Calculations on LiSiB (space group F-43m) with DFT (r2SCAN) yield a theoretical Eg of 0.34 eV.
With DD-RSH-CAM with spin-orbit coupling, we obtain for Y2HfS5 (space group Pnma) a theoretical Eg of 2.12 eV.
Calculations on ordered In0.75Al1.25O3 (space group Ia-3d) with hybrid DFT (HSE06) yield a theoretical Eg of 4.22 eV.
With r²SCAN+U, we obtain for Fe5(BO3)4 (space group P-1) a theoretical Eg of 1.22 eV.
With r²SCAN+rVV10, we obtain for GaTaW8Se6S12 (space group P63/mmc) a theoretical Eg of 1.38 eV.
With r²SCAN+rVV10, we obtain for CdZnSnGeN4 (space group Pc) a theoretical Eg of 0.98 eV.
Calculations on Sc23MoTeSe23S24 (space group P1) with hybrid DFT (HSE06) yield a theoretical Eg of 1.54 eV.
Calculations on In2AsSe (space group P4/mmm) with DFT (r2SCAN) yield a theoretical Eg of 0.00 eV.
With hybrid DFT (HSE06), we obtain for LiCd2GaO4 (space group Pc) a theoretical Eg of 2.71 eV.
With hybrid DFT (HSE06), we obtain for CsPrBr4 (space group P4/nbm) (remark: 4f levels left out) a theoretical Eg of 3.75 eV.
With r²SCANh, we obtain for Heusler Ru2HfSn (space group Fm-3m) a theoretical Eg of 0.34 eV.
Calculations on Ba6SrPdSn8O24 (space group Amm2) with r²SCANh yield a theoretical Eg of 2.14 eV.
With r²SCAN+rVV10, we obtain for BaN2 (barium pernitride) (space group I4/mmm) a theoretical Eg of 0.00 eV.
With hybrid DFT (HSE06), we obtain for K2CdO2 (space group P21/c) a theoretical Eg of 1.85 eV.
Calculations on In17TaSb6S36 (space group Pm) with HSEsol yield a theoretical Eg of 0.56 eV.
Calculations on BaAg2SiSe4 (space group I222) with DD-RSH-CAM with spin-orbit coupling yield a theoretical Eg of 1.69 eV. Experimentally, BaAg2SiSe4 (tetragonal, I-42m) has a band gap of 1.83 eV.
Calculations on La15RuO16Se4S8 (space group Pmm2) with hybrid DFT (HSE06) yield a theoretical Eg of 2.26 eV.
Calculations on Sm2Ti3O9 (space group P-3c1) with hybrid DFT (HSE06) (remark: 4f levels left out) yield a theoretical Eg of 3.94 eV.
With hybrid DFT (HSE06), we obtain for K2Zn6O7 (space group P42/mnm) a theoretical Eg of 2.57 eV.
With hybrid DFT (HSE06), we obtain for Na2Sn(PO4)2 (space group P-3) a theoretical Eg of 5.82 eV.
Calculations on Li2ZnSnTe4 (space group I-4) with G0W0 with spin-orbit coupling yield a theoretical Eg of 1.98 eV.
With hybrid DFT (HSE06), we obtain for BeSiO3 (space group R-3c) a theoretical Eg of 8.25 eV.
With hybrid DFT (HSE06), we obtain for ordered Mg0.5Cd0.5S (space group I-42d) a theoretical Eg of 3.23 eV.
Calculations on CsNa2CuAg2Sb2 (space group C2/m) with hybrid DFT (HSE06) yield a theoretical Eg of 0.98 eV.